Computed values

monoclinic zirconium molybdenum carbide Zr₂Mo₂C₃ (001) surface (C2/m) | DFT (r2SCAN) | surface energy: 2.26 J/m²
Hf2GaSi (P21/m), (012) surface | DFT (r2SCAN) | surface energy: 1.75 J/m²
rhombohedral silver chromium fluoride Ag₆CrF₁₂ (0001) surface (R3̄) | DFT (r2SCAN) | surface energy: 0.23 J/m²
tetragonal magnesium manganese telluride MgMnTe₂ (001) surface (P4̄m2) | r²SCAN+rVV10 | surface energy: 0.56 J/m²